{"formula": "CoPtPdNi", "sg": "Pm", "case": "+1% biaxial strain in the (001) plane", "xc": "DFT (PBE)", "net magnetic moment μ [μB per atom]": 0.84}